Calculated properties

- Co5O8 in F-43m: optB88-vdW (remark: doubtful) density of electronic states g(E) within roughly 0.4 eV on either side of the Fermi level 0.673 states/eV per atom, electron spin polarization in an energy window around EF -49.39 %
- ZrTaW4N6 in P3m1: r²SCAN density of electronic states g(E) within roughly 0.4 eV on either side of the Fermi level 0.407 states/eV per atom
- NbZrHf2O8 in P-4m2: r²SCAN (remark: doubtful: the average over energy may be far from the value at the Fermi level itself, and can even change the other way) density of electronic states g(E) within roughly 0.4 eV on either side of the Fermi level 0.258 states/eV per atom
- Ti3Cu2Al in Pmmn: LDA density of electronic states g(E) within roughly 0.4 eV on either side of the Fermi level 0.645 states/eV per atom
- WMoZn12 in R-3m, -4.5% biaxial strain in the (0001) plane: PBE (remark: doubtful) density of electronic states g(E) within roughly 0.4 eV on either side of the Fermi level 0.363 states/eV per atom
- NaNb4O5F in P4/mmm, +2% biaxial strain in the (001) plane, other dimensions held: PBEsol density of electronic states g(E) within roughly 0.4 eV on either side of the Fermi level 0.247 states/eV per atom, strain energy per atom 15.57 meV per atom, half-trace of the in-plane stress tensor (compression negative) 9.722 GPa
- InCuNi in P3m1, at 5 GPa: RPBE density of electronic states g(E) within roughly 0.4 eV on either side of the Fermi level 0.486 states/eV per atom
- V2Nb3Ta3N8 in P3m1, -2% uniaxial strain along [11-20]: PBE density of electronic states g(E) within roughly 0.4 eV on either side of the Fermi level 0.123 states/eV per atom
- Mo3WO8 in R-3: PBEsol density of electronic states g(E) within roughly 0.4 eV on either side of the Fermi level 0.492 states/eV per atom, electron spin polarization in an energy window around EF 21.84 %, highest spin moment of any atom 1.821 μB
- ScB5N6 in P3m1: r2SCAN+D3(BJ) (remark: doubtful) density of electronic states g(E) within roughly 0.4 eV on either side of the Fermi level 0.098 states/eV per atom
- CoRh in Fd-3m: PBEsol density of electronic states g(E) within roughly 0.4 eV on either side of the Fermi level 1.361 states/eV per atom, electron spin polarization in an energy window around EF -32.95 %, highest spin moment of any atom 1.923 μB
- TaHfSi4 in Pmma, on the lattice of TiTaSi4: PBE density of electronic states g(E) within roughly 0.4 eV on either side of the Fermi level 0.350 states/eV per atom
- Ga3B3N5As in P3m1, -2.4% biaxial strain in the (0001) plane: PBEsol (remark: doubtful) density of electronic states g(E) within roughly 0.4 eV on either side of the Fermi level 0.113 states/eV per atom
- Re2ZrHfSi2 in Pm: r²SCAN density of electronic states g(E) within roughly 0.4 eV on either side of the Fermi level 0.237 states/eV per atom
- Sn8C5Ge3 in Pm, at 10 GPa: PBEsol density of electronic states g(E) within roughly 0.4 eV on either side of the Fermi level 0.313 states/eV per atom
- Hf3PbSe8 in Cmmm, -1.5% uniaxial strain along [010]: RPBE density of electronic states g(E) within roughly 0.4 eV on either side of the Fermi level 0.424 states/eV per atom